First-principles data

Crystal, Space group, Case, Functional, Remark, ω_max(Γ) [cm-1]
Sc2S, I4/mmm, -, PET-OMAD-S (machine-learned potential), without LO-TO splitting, 319
W2B, I4/mcm, "+4.5% uniaxial strain along [100], other dimensions held", DFT-r2SCAN, without LO-TO splitting, 555